Computed values

| Compound | Case | Method | Remark | Result |
|---|---|---|---|---|
| glassy InGaZnO4 | In atom (bonded to 6 O at 2.09 to 2.47 Å), no defects, quench #5 | DFT-r2SCAN | such values missed their lab check, which had only other elements; a learned potential made the glass | ¹¹⁵In NQCC (C_Q) 135 MHz; asymmetry parameter η of the electric field gradient tensor 0.72 |
| α-cristobalite SiO2(101) with 4.9 single Si-OH groups per nm² | etch step (*O)2(*S)SiF + H2O(g) → (*O)(*S)SiF(OH) + *OH (H2O breaking the Si-O back bond; S in place of one of the site's O neighbours), lateral cell area of 1.63 nm² | transition-state theory on HSE06-D3(BJ)//r²SCAN+rVV10 | r2SCAN+rVV10 missed its lab check on barriers | log10 of the reaction rate per free site (s⁻¹) from the gas at 1 Torr and 25 °C -19.3; log10 of the reaction rate per free site (s⁻¹) from the gas at 1 Torr and 250 °C -10.3; log10 of the reaction rate per free site (s⁻¹) from the gas at 1 Torr and 600 °C -5.3; log10 of the surface reaction rate constant in s⁻¹ at 25 °C, from the adsorbed state -18.4; log10 of the surface reaction rate constant in s⁻¹ at 250 °C, from the adsorbed state -5.5; log10 of the surface reaction rate constant in s⁻¹ at 600 °C, from the adsorbed state 1.4 |
| bare Ru(0001) | reaction [C6H13S]* + HfCl4 → Cl* + [C6H13S]HfCl3 at a full inhibitor layer of hexanethiol (bound by HexSH → C6H13S* + ½ H2; 5.7 per nm²), 1.57 nm² cell, gas at 10 Pa | transition-state theory on r²SCAN+rVV10 | not checked against measurements; from a constrained structure, not a true saddle; the separated products may be too high; the top may be a constrained point on the way into the layer; with estimated vibrations | log10 of the net rate per site in s⁻¹ at 150 °C, ignoring competing reactions -28.3; log10 of the net rate per site in s⁻¹ at 250 °C, ignoring competing reactions -23.0; log10 of the net rate per site in s⁻¹ at 350 °C, ignoring competing reactions -19.4 |
| hydrogen-terminated Si(001)-2×1 surface with one germanium atom just beneath the reaction site | reaction SiH2(g) + H* → SiH3* (insertion in a surface bond) at a surface Si atom, 2.36 nm² slab cell | r²SCAN+rVV10 | not checked against measurements; no saddle was found | activation barrier from the start of the path 0.00 eV |
| hydroxylated monoclinic HfO2(-111) surface with terminal and bridging OH densities of 2.3 and 2.3 nm⁻², respectively | reaction O-Hf(MeCp)2(OMe)* + H2O → O-Hf(MeCp)2(OH)* + MeOH (co-reactant's ligand exchange; following O-H* + Hf(MeCp)2Me(OMe) → O-Hf(MeCp)2(OMe)* + CH4; the grafted Hf is bonded to one O of the surface), 1.31 nm² slab cell | r²SCAN+rVV10 | - | zero-point energy correction to the activation energy from the adsorbed state -0.06 eV; zero-point vibrational energy (ZPVE) correction to the TS energy, relative to the separated reactants 0.08 eV; ZPE shift of the initial-state adsorption energy (before reaction) 0.14 eV; ZPE contribution to the overall reaction energy, with reactants and products both at infinite separation 0.04 eV |
| α-GaN | Ga–B complex (Ga_i–B_Ga), charge +1, atom: Ga with 1 B at 1.93 Å and 3 N at 1.93 Å, 1.9 Å from the defect | PBEsol ΔSCF on r²SCAN geometries | such values missed their lab check, which had only other elements | Ga 2p core-level shift relative to the perfect crystal 0.36 eV |
| clean Si(001)-(2×1) with one subsurface As atom just below the reaction site | reaction GeH4(g) → GeH3* + H* (dissociative adsorption) at the two atoms of one dimer (bare Si and bare Si), 2.36 nm² slab cell | rev-vdW-DF2//r²SCAN+rVV10 | not checked against measurements | precursor-state adsorption energy before reaction (negative = bound) -0.40 eV; E(product) − E(separated reactants) -2.00 eV |
| amorphous In-Ga-Zn-O (In:Ga:Zn = 1:2:1) | In atom (bonded to 6 O; 3.84 Å from the defect) at an O vacancy holding one H (charge -1; as H on metal; the missing O was bonded to 1 In, 2 Ga and 1 Zn; nearest metals Ga at 1.8 Å, In at 2.0 Å, In at 2.2 Å, Zn at 2.5 Å and In at 3.2 Å) | HSE06 on r²SCAN geometries | such values missed their lab check, which had only other elements; a learned potential made the glass; the structure isn't a minimum in HSE06; metals trap two of the electrons, and in HSE06 such forms are almost never as stable as charge +1 | ¹¹⁵In NQCC (C_Q) 134 MHz |
| free-standing (001) slab of polar orthorhombic (Pca21) ZrO2 with 6 cation layers | polar along c, unpassivated, lateral cell optimized, areas and face polarities as cut | r²SCAN+rVV10 | not checked against measurements; the film left that phase as it relaxed, and what it became depends on the search | effective coordination number in cation layer 1, counted from the positively polarized surface 5.0; effective coordination number in cation layer 2, counted from the positively polarized surface 6.2; effective coordination number in cation layer 3, counted from the positively polarized surface 6.5; effective coordination number in cation layer 4, counted from the positively polarized surface 6.5; effective coordination number in cation layer 5, counted from the positively polarized surface 6.2; effective coordination number in cation layer 6, counted from the positively polarized surface 5.0 |
| 4H-SiC | interstitial B atom (B_i), total spin moment of 0 μB in the +3 charge state and 1 μB in the +2 charge state, with a metastable structure in the +2 charge state | DD-r²SCAN + one-dimensional multiphonon theory with HSE06 coupling | one vibration describes it poorly; the repulsion is overstated; such values missed their lab check badly, and real capture can be far faster | direct multiphonon hole capture cross-section at 300 K, charge state +2 1.7e-21 cm² |
| (2×1)-reconstructed Si(100) surface with each dimer atom capped by a single Cl | etch step (*Si)2(*SiCl)Si• + CH2F2(g) → (*Si)2(*SiCl)SiF + CH2F(g) (the dangling bond taking F from CH2F2), periodic slab with a lateral area of 1.18 nm² | r²SCAN+rVV10 | - | product Si-F bond length (new bond) 1.60 Å |
| Al(CH3)F2/W(110) | - | optB88-vdW//rev-vdW-DF2 | the same calculation in rev-vdW-DF2 missed its lab check; some starts fell apart, so it may be short-lived | adsorption energy E_ads (negative = bound) -1.89 eV; formation energy w.r.t. Al(s) + CH4(g) + HF(g) + H2(g) -4.23 eV |
| bulk ZnO (P63mc) in which antimony occupies 2.78% of the zinc positions (impurity density 1.2×10²¹ cm⁻³) | periodic impurity array (q = 0), undoped r2SCAN latt. params., site sym. 3m, w/o SOC | LAK on r²SCAN geometries | not checked against measurements; another form is close in energy, and other methods may prefer it; one dopant per cell can't show mixed charge states | number of free electrons per dopant atom 1 |